We ran r2SCAN on Cr2Ga (I4/mmm) and found that its net moment is 0.00 μB/atom.
We ran r2SCAN on an orthorhombic YLaO3(100) slab and found that its surface energy is 1.11 J/m2.
When the (201) surface of In2AlPS3 (Cm) is calculated with r²SCAN+rVV10 (remark: may be polar), the surface energy is 0.58 J/m2.
We ran r²SCAN+D4 on ScBiTe3 (R3m) and found that its volume is 32.5 Å³/atom.
We ran r2SCAN on Ag2La4O (I4/mmm) and found that its theoretical band gap is 0.00 eV.
We ran r²SCAN+DMFT at 600 K with a fixed double counting on MnFe4Ga (P-3m1) (double counting: fixed, bands: r2scan, kelvin: 600) and found that its magnetic ions' share of the states at the poorer edge of the gap by DMFT, taken as 0 if there is no gap or a wide band sets it is 0.00 % and its mean lasting moment of the Mn atoms by DMFT is 2.17 μB.
We ran r2SCAN on Pd2MnSn (Fm-3m) and found that its shear modulus is 35 GPa and its Young's modulus is 98 GPa.
We ran the RPA on the bulk modulus (on r²SCAN's orbitals) on SnNi6Te2 (I-4m2) and found that its bulk modulus by the RPA is 113.5 GPa.
When La2Sr2O5 (Cmce) is calculated with HSE06, the theoretical least direct gap is 4.95 eV and the theoretical band gap with spin-orbit coupling is 4.91 eV.
When SnPtY2 (P4/mmm) is calculated with r²SCAN+rVV10, the volume is 23.7 Å³/atom.
We ran r2SCAN on Pb2Co (I4/mcm) and found that its volume is 22.3 Å³/atom.
When ScAuGe (P63mc) is calculated with LDA, the bulk modulus is 123 GPa.
When RbSeS4 (P-1) is calculated with r²SCAN+rVV10, the density is 2.91 g/cm³, the energy above competing phases is 53 meV/atom and the cohesive energy is 3.02 eV/atom.
When α-NbO2 (I41/a) is calculated with r2SCAN, the theoretical band gap is 0.71 eV. Experiment gives it a band gap of 0.88 eV.
We ran r2SCAN on a Cu4BaS4(211) slab (I4/m) and found that its surface energy is 0.41 J/m2.
When HoTa7O19 (P-6c2) is calculated with r2SCAN, the density is 8.69 g/cm³ and the energy above competing phases is -1 meV/atom.
When Al5Ni2La (Immm) is calculated with r2SCAN, the net moment is 0.00 μB/atom.
When Hg2CdZnS4 (I-42m) is calculated with GW (G₀W₀@r²SCAN), the theoretical band gap is 1.46 eV.
We ran PBEsol on β-MnO2 (P42/mnm) and found that its density is 5.34 g/cm³ and its energy above competing phases is -82 meV/atom. Measurements on it find a density of 5 g/cm³ (pyrolusite, specific gravity).
When a CaOHCl(20-21) slab (P63mc) is calculated with r²SCAN+rVV10, the surface energy is 0.64 J/m2.
When Al2Se3 (Cc) is calculated with diffusion Monte Carlo on cohesion (with LDA's fixed nodes, against r²SCAN), the correction by diffusion Monte Carlo to the cohesive energy is 0.06 eV per atom.
We ran r2SCAN on KCo2Se2 (I4/mmm) (no spin) and found that its shear modulus is 33.5 GPa and its Young's modulus is 84 GPa.
We ran r2SCAN on Ca2SCl2 (P-3m1) and found that its energy of formation is -2.62 eV/atom.
When Ca2PF (P2/m) is calculated with r2SCAN, the density is 2.18 g/cm³ and the cohesive energy is 4.37 eV/atom.
When the (10-11) surface of SrZn2As2 (P-3m1) is calculated with r2SCAN, the ionization energy is 3.78 eV.
When Al4CdAs4S (I-4) is calculated with r2SCAN, the net moment is 0.00 μB/atom.
We ran r2SCAN on a GaN(10-10) slab and found that its ionization energy is 5.86 eV. In experiments on GaN (P63mc), the ionisation energy is 7.5 eV (p-type; sum of electron affinity and band gap).
We ran PBEsol+DMFT at 600 K with no U on the anions, paramagnetic on CuNi3O6 (Cmmm) (double counting: following, bands: pbesol, kelvin: 600) and found that its paramagnet's gap by DMFT is 0.0 eV, its paramagnet's largest lasting local moment along one axis by DMFT is 0.08 μB and its largest instantaneous local moment along one axis by DMFT is 1.24 μB.
We ran HSE06 on Sn3Mn2O8 (C2/m) and found that its theoretical band gap is 2.32 eV.
We ran r2SCAN on the (211) surface of Mg3Ru2 (P4132) and found that its surface energy is 1.53 J/m2.
When an InMg2SbN4(230) slab (Pmn21) is calculated with r2SCAN, the surface energy is 1.43 J/m2.
When FeNiS4 (P21/c) (double counting: following, bands: r2scan, kelvin: 600) is calculated with r²SCAN+DMFT at 600 K, the magnetic ions' share of the states at the poorer edge of the gap by DMFT, taken as 0 if there is no gap or a wide band sets it is 0.00 %.